Crystal; Symmetry; Method; Remark; Result
hexagonal Na3As(0001) grown on rhombohedral GeTe(11-20); -; r2SCAN+rVV10; -; "work of separation 0.914 J/m²; shortest distance across 2.35 Å; interface dipole -2.24 eV"
hexagonal AlN(10-10)/orthorhombic InVO4(011) heterojunction; -; r2SCAN+rVV10 with HSE06 band edges; -; "valence offset (film less substrate) 0.305 eV; conduction offset (film less substrate) 1.30 eV"
orthorhombic Nb2B3(010) grown on cubic TaIr3(110); -; r2SCAN+rVV10; -; "work of separation 4.98 J/m²; shortest distance across 2.38 Å; contact potential -0.575 eV"
I-42d AgInTe2(001) on Pm-3m BaSnO3(100); -; r2SCAN+rVV10; -; "work of separation 0.761 J/m²; shortest distance across 2.19 Å; interface dipole 1.24 eV"
tetragonal BiOCl(001) grown on cubic GaAs(110); -; r2SCAN+rVV10; -; "work of separation 0.272 J/m²; shortest distance across 3.08 Å; interface dipole 0.0728 eV"
tetragonal WSi2(001) grown on bcc Nb(100); -; r2SCAN+rVV10; -; "work of separation 5.19 J/m²; shortest distance across 2.71 Å; contact potential 0.975 eV"
Hf2Sn; Pnma; r²SCAN; -; magnetic moment 0.00 μB/atom
Al(110) contact to ML WSSe (Se side down); -; r2SCAN+rVV10; -; "unrelaxed work of separation 0.479 J/m²; spacing 2.79 Å; work function of the contact 4.07 eV; change of vacuum level on adding the sheet 0.570 eV"
hexagonal BN(0001) grown on trigonal MgI2(0001); -; r2SCAN+rVV10; -; "work of separation 0.263 J/m²; shortest distance across 3.67 Å; interface dipole -0.102 eV"
RuAl(110) contact to ML PtSe2; -; r2SCAN+rVV10 with HSE06 band edges; "the sheet didn't stay whole; this method failed a lab check: a barrier's change between two contacts, against spectra"; "electron barrier 1.12 eV; hole barrier 0.623 eV"
c-BN(100)/tetragonal CaMoO4(001) heterojunction; -; r2SCAN+rVV10 with HSE06 band edges; -; "valence offset (film less substrate) 1.65 eV; conduction offset (film less substrate) 2.62 eV"
AlGaN (6.25% Al)/InAlN (25% In), pseudomorphic on GaN(0001); -; HSE06+SOC; -; "computed first layer's gap 3.35 eV; computed second layer's gap 3.57 eV"